Simulation summary

We ran LC-ωPBE-D3(BJ)/SMD//B3LYP-D4 on Si-O scission by HF with HOAc (aqueous, SiO$_2$ modeled as the cluster SiF$_3$-OSiH$_3$) (associative mechanism, 3 additional explicit waters, preformed etchant complex at 1 mol/L) (remark: this method missed its lab check) and found that its reactant-complex free energy at 25 °C, referenced to the free reactants is 25.0 kJ/mol, its relative Gibbs energy of TS1 (Si-F bond forming and H transfer, 25 °C, separated reactants taken as zero) is 27.5 kJ/mol, its ΔG of the first intermediate (adduct) vs. separated reactants at 25 °C is -1.8 kJ/mol, its relative free energy ΔG of transition state 2 (Si–O bond making accompanied by 2 H transfers) at 25 °C with the separated reactants taken as zero is 13.5 kJ/mol, its Gibbs free energy of the second intermediate (adduct) relative to the separated reactants at 25 °C is -8.6 kJ/mol and its G$_{rel}$ of the 3rd TS (Si-O bond-breaking step, T = 25 °C, zero at isolated reactants) is 21.6 kJ/mol.

We ran PBE0-D3(BJ)/SMD//B3LYP-D4 on Si-Si oxidation in the Si(SiH$_3$)(OH)$_2$-SiH$_3$ silicon cluster model by H$_2$SO$_5$(aq) (3 extra explicit H2O, preassociated etchant at 1 mol/L, concerted oxidation) (remark: this method missed its lab check) and found that its reactant-complex free energy at 25 °C, referenced to the free reactants is 11.6 kJ/mol, its Gibbs energy of the transition state relative to the separated reactants (2 Si-O bonds form, Si-Si breaks, O-O breaks and H transfer, 25 °C) is 97.5 kJ/mol and its Gibbs energy ΔG of the post-reactive complex relative to the reactants at infinite separation (25 °C) is -522.2 kJ/mol.